Simulation summary

Ni(VO)2(PO4)2 [P21/c]
functional: r2SCAN+U
E_form: -2.37 eV/atom

Ba7SiO13B3Br [P63mc]
functional: r2SCAN+U ΔSCF, scaled to measurement
remark: in a strongly distorted host
estimated energy of the first Ce³⁺ 4f–5d absorption band: 3.58 eV

Ni9Ca2B [P6/mmm]
functional: DFT-r2SCAN
atomic volume: 12.8 A^3/atom

AcP [Fm-3m]
functional: DFT-r2SCAN
E_form: -1.75 eV/atom

AlGaBe2SbAsTe2 [R3m]
functional: r2SCAN+rVV10
energy relative to competing phases: 53 meV/atom

InAl2N3 [P42/mnm]
functional: DFT-HSE06
theoretical minimum direct energy gap: 3.45 eV
theoretical SOC-corrected band gap: 3.38 eV

fcc Tl
functional: DFT-r2SCAN
E_form: 0.02 eV/atom

AgPb4V3O12 [P-3], (10-10) surface
functional: DFT-r2SCAN
remark: may be polar
E_surf: 0.52 J m-2

LiYCuAl [F-43m], (100) surface
functional: DFT-r2SCAN
E_surf: 1.35 J m-2

LiNi2Si2 [I4/mmm], (103) surface, no spin
functional: DFT-PBEsol
E_vac − EF: 4.49 eV

KTlGaAlSe4 [I222]
functional: DFT-HSE06
theoretical energy band gap: 3.41 eV

BaNiC2 [P4/nmm]
functional: DFT-HSE06
theoretical minimum direct energy gap: 0.88 eV

InHgCuTe3 [Cm]
functional: r2SCAN+rVV10
bulk elastic modulus: 48 GPa

Ga3Ir3Ge4 [Im-3m]
functional: DFT-r2SCAN
total magnetic moment per atom: 0.00 μB/atom

AlInHgS4 [I-4]
functional: DFT-r2SCAN
bulk elastic modulus: 37 GPa

NiN2O6 [P3221]
functional: r2SCAN+U+rVV10
density: 1.99 g/cm^3
energy relative to competing phases: 76 meV/atom

Cs3BiO [P31]
functional: r2SCAN+rVV10
shear elastic modulus: 7 GPa
Young's modulus (Y): 17 GPa

Ca23PbW7PoO48 [P1]
functional: r2SCANh
density: 5.43 g/cm^3
energy relative to competing phases: 16 meV/atom

Sn3Pt2CoTe3 [Pca21]
functional: DFT-r2SCAN
E_form: -0.39 eV/atom

GaNaCs2As2 [Ibam], (010) face
functional: HSE06, as a correction to r2SCAN+rVV10
ionization potential from the HSE06 hybrid functional: 1.86 eV
electron affinity χ of the lowest-energy surface calculated with HSE06: -0.10 eV

Y3PON4 [I4/mcm], (100) face
functional: DFT-r2SCAN
E_surf: 1.90 J m-2

CaNd3Ru4O12 [Pm], (010) surface
functional: DFT-r2SCAN
E_surf: 1.52 J m-2

Pt3Ba2 [Cmce]
functional: r2SCAN+rVV10
total magnetic moment per atom: 0.00 μB/atom

La3CSb [Cmmm], (021) face
functional: DFT-r2SCAN
E_surf: 0.68 J m-2